DFT results

CeNa2O6Sr3 in #12 by DFT-r2SCAN -> mean Na Bader volume 8.8 Å3, mean Sr Bader volume 16.7 Å3, mean Ce Bader volume 16.3 Å3, mean O Bader volume 17.3 Å3
LaRh4Ir2 in I4/mmm by DFT-r2SCAN -> DOS at the Fermi level 1.26 per eV per atom
Cd3Ge2PdY3 in #189 by DFT-r2SCAN -> Ge 4s electron count per atom (filled states) 1.5, Ge 4s-band center vs. EF (occupied states) -8.81 eV, Ge 4p electron count per atom (filled states) 3.5, Ge 4p-band center vs. EF (occupied states) -2.52 eV
F4H6N2Si in #14 by r²SCAN+rVV10 -> energy spacing of the two uppermost valence bands 0.01 eV
HLuPo in #187 by DFT-r2SCAN -> average volume per atom 19.6 Å³ per atom
Ag2F7Hg2Rb in #71 by r²SCAN+SOC -> magnitude of the valence-band spin splitting 0.00 meV, linear spin-splitting coefficient for holes 0.00 eV Å, conduction-band spin splitting 0.00 meV, spin-splitting coefficient α for conduction electrons 0.00 eV Å
CaF6MnNa2 in #146 by r²SCAN+U -> ab-plane hole mass 29 m0, effective mass of holes in the c direction 25 m0
Al3FO4 in #9 by DFT-r2SCAN -> hole effective mass along a direction 2° from [101] 2.0 m0, hole effective mass along a direction 20° from [10−1] 4.6 m0, effective mass of holes in the b direction 8.3 m0
ClNaO3U in #11 by r²SCAN+rVV10 -> ΔEf -2.85 eV atom⁻¹
ordered Mg0.75Zn0.25Ga3 in #123 by DFT-r2SCAN -> first-neighbor distance r(Ga–Ga) 2.86 angstrom, shortest Zn–Ga distance 2.86 angstrom, shortest Mg–Ga distance 2.92 angstrom
Ag2F8ScSr in #2 by DFT-r2SCAN -> electric field gradient Vzz at Sc 5.67 ×10²¹ V/m², EFG asymmetry parameter η at the Sc site 0.24, magnitude of the Sc quadrupole coupling constant 30.1 MHz, highest nuclear quadrupole resonance frequency of scandium 6.42 MHz
AlBi2Y5 in #55 by r²SCAN+rVV10 -> DOS at the Fermi level 0.54 per eV per atom
Pb4CmF11 in R3m by DFT-r2SCAN -> distance to the convex hull 33 meV/atom, cohesion energy 4.50 eV atom⁻¹, calculated density 8.41 g/cm3, total magnetic moment 7 μB per formula unit, spin-orbit-corrected formation energy per atom -2.848 eV atom⁻¹
MgNbRu2 in Fm-3m, 99Ru Mössbauer spectrum by DFT-r2SCAN -> isomer shift (IS) at the Ru site relative to Ru metal -0.16 mm/s, eQV_zz(Ru) 0.00 mm/s
Ca2AgGa12 in P4/nbm by DFT-r2SCAN -> Drude plasma frequency 4.68 eV, rms electron group velocity at EF 8.67 ×10⁵ m/s, resistivity–mean free path product (ρλ) 21.2 ×10⁻¹⁶ Ω m², plasma frequency along the direction where it is lowest 2.25 eV, maximum plasma energy ħω_p 5.51 eV, resistivity–mean free path product along the best axis 15.5 ×10⁻¹⁶ Ω m²
Bi3CrO7 in #20 by r²SCAN+U -> rigidity modulus 66.3 GPa, elastic modulus (E) 171 GPa, Poisson's ratio 0.29, calculated density 8.86 g/cm3, bulk modulus B 136 GPa, universal elastic anisotropy index 0.11